When R-3c Ga2O3(0001) on top of F-43m CdS(111)A is calculated with r2SCAN+rVV10, the minimum distance across the interface d_min is 2.25 Å.

We ran r2SCAN+rVV10 on P21/m TaSe3(001) on top of I-42m NiSi3P4(100) and found that its minimum distance across the interface d_min is 2.33 Å and its dipole-induced potential shift at the interface is 0.529 eV.

When Fm-3m TiN(100) on top of P4/nmm BaHfN2(001), coincidence cell 2 is calculated with r2SCAN+rVV10, the minimum distance across the interface d_min is 2.93 Å and the dipole-induced potential shift at the interface is 0.915 eV.

We ran r2SCAN+rVV10 on Fm-3m Au(100) on top of P4/nmm LaOF(001) and found that its minimum distance across the interface d_min is 2.43 Å and its dipole-induced potential shift at the interface is -0.309 eV.

We ran r2SCAN+rVV10 on Pm-3m PrB6(111) on top of P3121 AlPO4(0001) and found that its minimum distance across the interface d_min is 1.56 Å and its dipole-induced potential shift at the interface is 0.0233 eV.

We ran r2SCAN+rVV10 on P63/mmc RhTe(10-10) on top of P-4m2 AlGaAs2(100) [zincblende (110)], coincidence cell 3 and found that its minimum distance across the interface d_min is 2.57 Å and its dipole-induced potential shift at the interface is 0.122 eV.

When Pm-3n W(111) on top of R-3m Ba2NF(0001) is calculated with r2SCAN+rVV10, the minimum distance across the interface d_min is 2.03 Å and the dipole-induced potential shift at the interface is 1.86 eV.

When P4/mbm Ta3B2(111) on top of I-42d CuBS2(110) is calculated with r2SCAN+rVV10, the minimum distance across the interface d_min is 1.99 Å and the dipole-induced potential shift at the interface is -0.167 eV.

We ran r2SCAN+rVV10 on Fm-3m Co2MnSi(110) on top of Fm-3m Co2FeSi(110) and found that its minimum distance across the interface d_min is 2.44 Å and its contact potential difference (CPD) is -0.165 eV.

When Pnma Fe3C(010) on top of R-3m B6O(10-11) is calculated with r2SCAN+rVV10, the minimum distance across the interface d_min is 2.03 Å and the dipole-induced potential shift at the interface is -0.532 eV.

When Pm-3m ScPt(110) on top of Fm-3m CeO2(111) is calculated with r2SCAN+rVV10, the minimum distance across the interface d_min is 1.96 Å and the dipole-induced potential shift at the interface is -0.796 eV.

We ran r2SCAN+rVV10 on Pm-3m TmTl(110) on top of P-3m1 SrZn2As2(0001) and found that its minimum distance across the interface d_min is 2.67 Å and its dipole-induced potential shift at the interface is -0.430 eV.

When Pm-3m MgAg(100) on top of P21/m PbTi3O7(001) is calculated with r2SCAN+rVV10, the minimum distance across the interface d_min is 1.95 Å and the dipole-induced potential shift at the interface is -0.948 eV.

When Fm-3m NbN(100) on top of P-4m2 Si3Ge(112) [diamond structure (110)] is calculated with r2SCAN+rVV10, the minimum distance across the interface d_min is 2.61 Å and the dipole-induced potential shift at the interface is -2.06 eV.

When Pm-3m ScPt3(110) on top of F-43m CdS(110) is calculated with r2SCAN+rVV10, the minimum distance across the interface d_min is 2.29 Å and the dipole-induced potential shift at the interface is -0.0123 eV.

When I41/amd Mo2N(101) on F-43m GaN(110) is calculated with r2SCAN+rVV10, the minimum distance across the interface d_min is 1.98 Å and the dipole-induced potential shift at the interface is -0.611 eV.

When Fm-3m Au(100) on top of C2/m BiS2(10-1) is calculated with r2SCAN+rVV10, the minimum distance across the interface d_min is 2.43 Å and the dipole-induced potential shift at the interface is -0.0220 eV.

We ran r2SCAN+rVV10 on P-3m1 ZrTe2(0001) on top of Ia-3 Lu2O3(110) and found that its minimum distance across the interface d_min is 3.13 Å and its dipole-induced potential shift at the interface is 0.377 eV.

We ran r2SCAN+rVV10 on Pm-3m Cu3Au(100) on top of I41/a AgTcO4(001) and found that its minimum distance across the interface d_min is 1.90 Å and its dipole-induced potential shift at the interface is -0.974 eV.

When I4/mmm SnF4(001) on top of F-43m InP(100) is calculated with r2SCAN+rVV10, the minimum distance across the interface d_min is 2.10 Å and the dipole-induced potential shift at the interface is 1.45 eV.

When P63/mmc Sm(0001) on top of R3m MoS2(0001) is calculated with r2SCAN+rVV10, the minimum distance across the interface d_min is 2.77 Å and the dipole-induced potential shift at the interface is -1.49 eV.

When P6/mmm NdGa2(0001) on top of C2/c SrSiO3(10-1) is calculated with r2SCAN+rVV10, the minimum distance across the interface d_min is 2.55 Å and the dipole-induced potential shift at the interface is 0.985 eV.

We ran r2SCAN+rVV10 on Pnma BaCu2S2(001) on top of Fd-3m Si(100), coincidence cell 2 and found that its minimum distance across the interface d_min is 2.25 Å and its dipole-induced potential shift at the interface is -0.542 eV.

We ran r2SCAN+rVV10 on Fm-3m Au(110) on Fm-3m Rb2TeCl6(110) and found that its minimum distance across the interface d_min is 2.60 Å and its dipole-induced potential shift at the interface is 0.627 eV.

When P213 CoSi(100) on top of R-3m RbLaS2(10-14) is calculated with r2SCAN+rVV10, the minimum distance across the interface d_min is 2.31 Å and the dipole-induced potential shift at the interface is 1.41 eV.

When Im-3m Mo(100) on top of I4/mmm Sr4As2O(001) is calculated with r2SCAN+rVV10, the minimum distance across the interface d_min is 2.63 Å and the dipole-induced potential shift at the interface is 1.99 eV.

We ran r2SCAN+rVV10 on P63/mmc C(0001) on F-43m ZnS(110) and found that its minimum distance across the interface d_min is 3.35 Å and its dipole-induced potential shift at the interface is -0.242 eV.

We ran r2SCAN+rVV10 on I4/m Nb5Se4(100) on F-43m InP(110) and found that its minimum distance across the interface d_min is 2.68 Å and its dipole-induced potential shift at the interface is -0.660 eV.

When Cmcm BaPd(010) on top of F-43m CdTe(110) is calculated with r2SCAN+rVV10, the minimum distance across the interface d_min is 2.65 Å and the dipole-induced potential shift at the interface is -2.26 eV.

When I4/mcm Mo5Si3(110) on top of P63/mmc AgCoO2(0001) is calculated with r2SCAN+rVV10, the minimum distance across the interface d_min is 2.31 Å and the dipole-induced potential shift at the interface is 0.0646 eV.

When Pnma NiSi(011) on top of Pmn21 Cu2HgSiS4(110) is calculated with r2SCAN+rVV10, the minimum distance across the interface d_min is 2.16 Å and the dipole-induced potential shift at the interface is 0.279 eV.

We ran r2SCAN+rVV10 on P63/mmc Nb2AlC(0001) on top of Cc Ga2S3(010) and found that its minimum distance across the interface d_min is 2.42 Å.